Calculated properties

formula  system  method  remark  E_B(Cl 2p3/2) (adsorbate-free surface E_vac = 0, calibrated to one experimental line) [eV]
Si(111)–OH (one Si–OH bond on each surface Si)  Cl atom (in Cl3Zr; bonded to Zr; one of 3 alike) of reacted ZrCl4 (split into Cl3Zr (on O) and Cl (with no bond to the surface)), coverage 0.87 per nm²  r2SCAN ΔSCF on r2SCAN+rVV10 geometries  its lab check passed, but had no case like this; an idealized termination; other products may be lower  203.13